Simulation summary

r2SCAN molecular dynamics predicts that the recoil ejection of S from the surface of monolayer WS₂ (kick 25° from the outward normal at a random open azimuth to the S atom, which has 3 S-W bonds to the surface and is outermost, 1.39 nm² cell at 0 K, one trajectory after a recoil of 6.614 eV) has a force pulling the S atom back toward the surface at 234.42 fs of 0.11 eV/Å.